compound & symmetry & system & theory & calculated band gap Eg [eV] \\
\hline
Nb2MoReS8 & Pmm2 & +0.8% uniaxial strain along [100] & DFT (LDA) & 0.00 \\
Sn3C3Si2 & P3m1 & - & SCAN & 0.00 \\